DFT results

formula & system & functional & remark & W–H bond length [Å] & length of the shortest tungsten–tungsten bond [Å] & d$_{max}$(W–W) [Å] & d(W–C_ads) [Å] \\
\hline
bare W(110) & surface W atom (bonded to H and 10 W, and to C of the adsorbate; level with the adsorbate-free surface's top heavy atom; one of 2 alike) beside the adsorbed product of the step NMe2* → NMe* + CH3* (earlier: NMe2 is adsorbed alone), coverage 0.88 per nm² & r2SCAN+rVV10 & the product may have lower forms & 2.19 & 2.70 & 3.16 & 2.44 \\